orthorhombic Ta-Ti-Co compound TaTiCo2 in Pmmm (3/3 superlattice) was studied in DFT (PBEsol) (remark: doubtful), where its mean Ta–neighbor distance (8 nearest neighbors) equals 2.624 Å.

Within DFT (PBEsol), orthorhombic Ta-Nb-Mn-Fe compound Ta2Nb2Mn3Fe in Pmm2 (4/4 superlattice) is found to have a mean Ta–neighbor distance (8 nearest neighbors) of 2.618 Å.